| Formula | Case | observed | Functional | Hole conductivity effective mass (directional harmonic mean) [mₑ] | Strain energy Es [meV/atom] | Average in-plane stress (tensile positive) [GPa] |
|---|---|---|---|---|---|---|
| cubic gallium arsenide | -3% biaxial strain in the (001) plane, other dimensions held | unstrained GaAs (F-43m): hole mass = 0.5 m_e (298 K) | PBE | 0.079 | 21.20 | -5.014 |